We ran r²SCAN+rVV10 on BaAgP (space group P63/mmc) and found that its ΔEf is -0.89 eV atom⁻¹. We ran revTPSS on Zr2TaCo2 (space group I4/mmm, #139) and found that its calculated density is 9.71 g/cm^3 and its density of states at the Fermi level is 0.69 per eV per atom. We ran DFT-r2SCAN on the (11-20) surface of Ba3ZnSb2O9 (space group P63/mmc, #194) and found that its E_surf is 0.96 J/m^2. We ran DFT-HSE06 on RbAgZrTe3 (space group P21/m, #11) and found that its calculated energy band gap is 0.73 eV. We ran DFT-r2SCAN on the (001) surface of CrB-type ZrAl and found that its E_surf is 1.82 J/m^2. We ran the study of doping limits (r²SCAN+rVV10, against HSE06's band edges) on BiSiSe3 (space group P-31m) and found that its n-type dopability limit below the conduction-band minimum (CBM) is 0.12 eV and its EF − EV at the p-type doping limit is -0.21 eV. We ran PBE0 on CuSi15N32 (space group R-3) and found that its volume is 7.3 Å³ per atom. We ran DFT-r2SCAN on the (113) surface of TaW7 (space group P4/mmm, #123) and found that its work function φ is 4.47 eV. When Na3CuF6 (space group R-3, #148) is calculated with r²SCAN+U+rVV10, the modulus of rigidity is 20 GPa and the modulus of elasticity in tension is 53 GPa. We ran r²SCAN with the RPA's correction on a neutral Al vacancy in HfTiAl6 (space group P4/mmm) and found that its vacancy formation energy for the most electronegative species with RPA correction is 2.35 eV. When half-Heusler ScAuSn (space group F-43m) is calculated with r²SCAN+rVV10, the bulk modulus K is 105 GPa. We ran DFT-r2SCAN on MoNi9Zn2 (space group P4/mmm, #123) and found that its volume is 11.2 Å³ per atom. When Hf2IrN2 (space group I4/mmm, #139) is calculated with DFT-PBEsol, the modulus of rigidity is 151 GPa and the modulus of elasticity in tension is 386 GPa. When the (01-12) surface of AgIrS2 (space group R-3m, #166) is calculated with DFT-r2SCAN, the ionization potential is 5.24 eV. We ran optB86b-vdW on Zr2Se3S3 (space group Pm, #6) and found that its volume is 22.8 Å³ per atom. When the (10-13) surface of W5N6 (space group P63/mcm, #193) is calculated with DFT-r2SCAN, the E_surf is 2.79 J/m^2. When GdCoGa2 (space group Cmmm) is calculated with DFT-r2SCAN, the modulus of rigidity is 48 GPa and the modulus of elasticity in tension is 123 GPa. When CuGa2AsSe2 (space group I-4m2, #119) is calculated with the study of doping limits (r²SCAN, against HSE06's band edges), the n-type dopability limit below the conduction-band minimum (CBM) is 0.02 eV, the EF − EV at the p-type doping limit is -0.13 eV and the larger of the n-type and p-type doping limits is 0.02 eV. We ran DFT-r2SCAN on Pt6CuSn (space group Fm-3m, #225) and found that its ΔEf is -0.24 eV atom⁻¹. When Y2CoGa8 (space group P4/mmm, #123) is calculated with DFT-r2SCAN, the calculated density is 6.77 g/cm^3, the decomposition energy ΔEd (compound minus competing phases) is 19 meV per atom, the crystal binding energy relative to isolated atoms is 3.72 eV atom⁻¹ and the density of states at the Fermi level is 0.33 per eV per atom. We ran DFT-r2SCAN on FeCo4Al (space group C2/m, #12) and found that its bulk modulus K is 180 GPa. We ran DFT-r2SCAN on Ti2Mn3Ge (space group P63/mmc, #194) and found that its modulus of rigidity is 92 GPa and its modulus of elasticity in tension is 209 GPa. When the (0001) surface of TcRu3 (space group P63/mmc, #194) is calculated with DFT-r2SCAN, the work function φ is 4.82 eV. When SrNi2Ga5 (space group Immm, #71) is calculated with DFT-r2SCAN, the calculated energy band gap is 0.00 eV.